Calculated properties

We ran HSE on Sb at the Si position (Sb(Si)) in X1-Gd2SiO5 (1/4 substitution) and found that its calculated gap between filled and empty levels is 1.672 eV, its net spin moment of the cell is 57 μB and its largest spin moment on one atom is 6.935 μB.